[Sn(CH₂N₅)(CH₃N₅)(OH)](aq) (distorted trigonal pyramidal, singlet, ligand bound by 2 ring N, protonated at ring N; ligand, in any protonation state: 5-aminotetrazolate) was studied in B3LYP-D4/C-PCM with no outer waters, where its N-H bond length of the most positive H equals 1.021 Å, its zero-point energy equals 343.0 kJ/mol and its coordination number of Sn equals 3.